Computed values

tetragonal Sr2PtCu3Sb4 (space group #115) | r²SCAN | Cu–Sb nearest-neighbor distance 2.57 Å | Pt–Sb nearest-neighbor distance 2.69 Å | Sr–Pt nearest-neighbor distance 3.42 Å
orthorhombic Rb2NaLiSe2 (space group #72) | r2SCAN+rVV10 | Li–Se nearest-neighbor distance 2.71 Å | Na–Se nearest-neighbor distance 2.87 Å | Rb–Se nearest-neighbor distance 3.42 Å
tetragonal Ti5ZnGa4 (space group #123) | r²SCAN | Ti–Zn nearest-neighbor distance 2.78 Å | nearest-neighbour Ga–Ga distance 2.80 Å | Ti–Ga nearest-neighbor distance 2.80 Å
TlTiHF6 (space group P1) | r²SCAN | H–F nearest-neighbor distance 1.07 Å | Ti–F nearest-neighbor distance 1.79 Å | Tl–F nearest-neighbor distance 2.79 Å
Lu8CoIn3 (space group P63mc) | r²SCAN | Lu–Co nearest-neighbor distance 2.64 Å | Lu–In nearest-neighbor distance 3.00 Å
trigonal K3AgCu2Cl8 (space group #164) | r2SCAN+rVV10 | Cu–Cl nearest-neighbor distance 2.16 Å | Ag–Cl nearest-neighbor distance 2.59 Å | K–Cl nearest-neighbor distance 2.96 Å
Pd8SiP2 (space group C2/m) | r²SCAN | Pd–P nearest-neighbor distance 2.28 Å | Pd–Si nearest-neighbor distance 2.46 Å
cubic LaCu3Co4O12 (space group #204) | r2SCAN+U | Cu–O nearest-neighbor distance 1.86 Å | Co–O nearest-neighbor distance 1.92 Å | La–O nearest-neighbor distance 2.57 Å